{"compound": "CoNi2Si6", "space_group": "P-3m1, no. 164", "method": "DFT-PBEsol", "lattice constant a [Å]": 3.765, "lattice constant c [Å]": 9.329}
{"compound": "Na3AgS2", "space_group": "Ibam", "system": "neutral S-on-Ag antisite, 24-atom cell, from the pure elements", "method": "DFT (r2SCAN)", "formation energy [eV]": 1.3}
{"compound": "WMoSi4", "space_group": "Cmmm", "system": "(100) surface, 4.5 Å film", "method": "DFT (LDA)", "surface energy [J/m2]": 2.5}
{"compound": "H16As3PF4", "space_group": "Cm, no. 8", "method": "DFT (LDA)", "remark": "doubtful: it includes the strain energy of another functional's geometry", "formation energy [eV/atom]": -0.6}
{"compound": "SnPb2Se2Te", "space_group": "C2/m, no. 12", "system": "antimony-for-tin substitution (Sb_{Sn}), substitution level 1/5", "method": "DFT-PBEsol", "remark": "doubtful", "substitution energy [eV]": 0.7}
{"compound": "ordered Zn0.75Cd0.25Se", "space_group": "I-42m, no. 121", "method": "r²SCAN+D4", "volume [Å³/atom]": 23}
{"compound": "(100)-oriented Ga2AlNP2 surface", "space_group": "Imm2, no. 44", "system": "5.4 Å thin film", "method": "PET-OMat-S (machine-learned potential)", "surface energy [J/m2]": 0.9}
{"compound": "Rb2S3", "space_group": "Cmc21", "system": "(100) surface, 3.7 Å film", "method": "DFT-PBE", "remark": "doubtful: it includes the strain energy of another functional's geometry", "surface energy [J/m2]": 0.3}
{"compound": "Bi2O2Se", "space_group": "I4/mmm", "system": "(101) surface, 11.1 Å film", "method": "HSE06@PBE", "computed band gap [eV]": 2.1}
{"compound": "Sn3Ge3Si2", "space_group": "Fmm2", "method": "PET-OMat-S (machine-learned potential)", "shear modulus (Hill average) [GPa]": 33.97, "Young's modulus (Hill average) [GPa]": 83.37, "highest zone-centre vibration of the computed cell [cm⁻¹]": 340.1, "energy of mixing from Ge3Si and Sn3Si in the P-4m2 structure [meV/atom]": 21.46, "Poisson's ratio (Hill average)": 0.227, "Vickers hardness (empirical estimate) [GPa]": 5.130}
{"compound": "HfZr2CN2", "space_group": "P-3m1, no. 164", "system": "boron-for-carbon substitution (B_{C}), substitution level 1/4", "method": "DFT (r2SCAN)", "lattice constant a [Å]": 3.272, "lattice constant c [Å]": 8.013, "mean distance from the doped site to its 6 nearest neighbours [Å]": 2.317, "change in volume per atom [%]": 1.022}
{"compound": "γ-Ge3N4", "space_group": "Fd-3m", "system": "V substituting for Ge (4-fold site), 1 in 12", "method": "DFT (LDA)", "computed widest gap near the Fermi level [eV]": 1.376, "computed gap between filled and empty levels [eV]": 0.000}
{"compound": "rammelsbergite (nickel diarsenide)", "space_group": "Pnnm, no. 58", "system": "(001)-oriented surface, 8.9 Å thin film", "method": "r²SCAN+rVV10", "remark": "doubtful: it includes the strain energy of another functional's geometry", "surface energy [J/m2]": 1.4}
{"compound": "(100)-oriented GeTiO4 surface", "space_group": "P-421m, no. 113", "system": "4.6 Å thin film", "method": "DFT-PBE", "ionization energy [eV]": 8.1}
{"compound": "Ge2SnN4", "space_group": "I-42d, no. 122", "method": "PET-MAD-S 1.6 (machine-learned potential)", "volume [Å³/atom]": 12}
{"compound": "KLiBiNbO6", "space_group": "R3", "method": "DFT-PBE", "density [g/cm³]": 5.447, "mean distance to the nearest neighbour [Å]": 2.057, "lattice constant a [Å]": 5.740, "lattice constant c [Å]": 14.23, "mean distance from Li to its 3 nearest neighbours [Å]": 2.039, "mean distance from K to its 3 nearest neighbours [Å]": 2.636}